Compound & System & Method & Remark & Result \\
\hline
clean TiN (100) facet & reaction [C4H9S]* + AlHMe2 → Me* + [C4H9S]AlHMe (AlHMe2 = hydridodimethylaluminium) at a full inhibitor layer of butanethiol (bound by BuSH → C4H9S* + ½ H2; 5.6 per nm²), cell footprint 1.78 nm² & rev-vdW-DF2//r²SCAN+rVV10 & not checked against measurements; other bonds change too; the reference layer relaxed to a lower form & reaction energy (from the separated reactants to the separated products) 1.16 eV \\
OH-terminated amorphous SiO$_2$ (4.1 OH nm⁻²) & reaction O-H* + Ru(tmm)(CO)3 → O-Ru(CO)3(tmm·H)* (Ru(tmm)(CO)3 = tricarbonyl(trimethylenemethane)ruthenium) at a full inhibitor layer of benzoic acid (bound by PhCOOH + OH* → C7H5O2* + H2O; 3.4 per nm²), less one molecule per cell,, 1.45 nm² periodic slab, gas held at 10 Pa & transition-state theory on HSE06-D3(BJ)//r²SCAN+rVV10 & not checked against measurements; one patch of a glass that a learned potential made; the slab has a lower form; with estimated vibrations & log10 of the rate constant of the reaction from the adsorbed state in s⁻¹ (250 °C) -7.8 \\
bare Mo(110) & reaction MoF6 → MoF4* + F* + F* at a full inhibitor layer of bis(dimethylamino)dimethylsilane (bound by SiMe2(NMe2)2 → SiC6H17N2* + ½ H2; 2.0 per nm²), 1.54 nm² cell, gas at 10 Pa & transition-state theory on rev-vdW-DF2//r²SCAN+rVV10 & not checked against measurements; an upper limit; the inhibitors move aside, over an unknown barrier; with estimated vibrations & log10 of the reaction probability per collision (400 °C) 0.0 \\
amorphous MoO3 with 4.1 OH per nm² (a model of molybdenum's native oxide) & H2O adsorbed on a full inhibitor layer of bis(dimethylamino)dimethylsilane (bound by SiMe2(NMe2)2 + H* → SiC4H12N* + C2H7N; 2.0 per nm²), 1.46 nm² cell & optB88-vdW//r²SCAN+rVV10 & r2SCAN+rVV10 missed its lab check on layers' densities and losses; one patch of a glass that a learned potential made & molecular adsorption energy (negative if bound) -0.84 eV \\
Ru(0001), with a quarter layer of O in hcp hollows (2×2) & MoO2Cl2 adsorbed on a full inhibitor layer of aniline (bound by aniline → C6H6N* + ½ H2; 4.0 per nm²), less one molecule per cell,, 1.76 nm² cell, gas at 10 Pa & transition-state theory on r²SCAN+rVV10 & not checked against measurements; with estimated vibrations & log10 of the equilibrium fractional coverage by the intact molecule, ignoring reactions (400 °C) 0.0 \\
bare Co(0001) & reaction CoCp(CO)2 → C7H4CoO2* + H* (by C-H scission; CoCp(CO)2 = dicarbonyl(cyclopentadienyl)cobalt), 0.84 nm² cell & optB88-vdW//r²SCAN+rVV10 & r2SCAN+rVV10 missed its lab check on barriers & activation barrier (from the adsorbed state) 0.90 eV; transition-state energy (relative to the separated reactants) -1.54 eV \\
W (110), bare & reaction MoOF4 → MoF4* + O* at a full inhibitor layer of aniline (bound by aniline → C6H6N* + ½ H2; 2.7 per nm²), less one molecule per cell,, 1.48 nm² periodic slab, gas held at 10 Pa & transition-state theory on optB88-vdW//r²SCAN+rVV10 & not checked against measurements; from a constrained structure, not a true saddle; the product can fall back, so it assumes a further step that takes 1 s; with estimated vibrations & log10 of the net rate per site in s⁻¹, ignoring competing reactions (250 °C) 3.3; log10 of the net rate per site in s⁻¹, ignoring competing reactions (400 °C) 2.8; log10 of the net rate per site in s⁻¹, ignoring competing reactions (550 °C) 2.4 \\
hydroxylated monoclinic ZrO2(-111), with 4.5 bridging OH per nm², carrying the product of Ru(dmbd)(CO)3 → Ru(dmbd)(CO)2* + CO & reaction Ru(dmbd)(CO)2* + H2 → Ru(dmbd)(CO)(H2)* + CO, 1.33 nm² cell & HSE06-D3(BJ)//r²SCAN+rVV10 & not checked against measurements & activation barrier (from the adsorbed state) 1.91 eV; transition-state energy (relative to the separated reactants) 1.69 eV; reaction energy (from the separated reactants to the adsorbed products) 1.15 eV; reaction energy (from the separated reactants to the separated products) 1.23 eV; desorption energy of the gaseous product 0.08 eV \\
pristine amorphous HfO$_2$ & tricarbonyl(2,3-dimethylbutadiene)ruthenium adsorbed, cell footprint 1.19 nm² & ωB97M-V//r²SCAN+rVV10 & not checked against measurements; one patch of a glass that a learned potential made & molecular adsorption energy (negative if bound) -1.36 eV \\
Cu (111), bare & reaction [C6H12BO2]* + HfCl4 → Cl* + [C6H12BO2]HfCl3* at a full inhibitor layer of pinacolborane (bound by HBpin → BC6H12O2* + ½ H2; 2.7 per nm²), 1.48 nm² periodic slab, gas held at 10 Pa & transition-state theory on optB88-vdW//r²SCAN+rVV10 & not checked against measurements; from a constrained structure, not a true saddle; the top may be a constrained point on the way into the layer; with estimated vibrations & Arrhenius activation energy of the reaction from the adsorbed state (250 °C) 1.90 eV; log10 of the rate constant of the reaction from the adsorbed state in s⁻¹ (250 °C) -5.2; log10 of the reverse rate constant in s⁻¹ (250 °C) 4.6; log10 of the forward rate per site in s⁻¹, ignoring the reverse reaction (250 °C) -14.3 \\
bare cubic TaN(100), distorted & reaction HfCl4 → HfCl3* + Cl* at a full inhibitor layer of acetic acid (bound by AcOH → C2H3O2* + ½ H2; 5.2 per nm²), 1.54 nm² cell & rev-vdW-DF2//r²SCAN+rVV10 & not checked against measurements; its electronic state is in doubt; the ideal slab's distortion is peculiar to this cell & activation barrier (from the adsorbed state) 2.04 eV \\
(NH$_2$ + H)/Si(100)-(2×1) (1 NH$_2$ and 1 H per dimer, all NH$_2$ on the same side of the row) & reaction Si-H* + MoCl5 → Si-Cl* + MoHCl4 at a full inhibitor layer of butanethiol (bound by BuSH + NH2* → C4H9S* + NH3; 3.4 per nm²), less one molecule per cell,, cell footprint 1.18 nm² & HSE06-D3(BJ)//r²SCAN+rVV10 & not checked against measurements & reaction energy (from the separated reactants to the adsorbed products) -1.22 eV; reaction energy (from the separated reactants to the separated products) -0.35 eV \\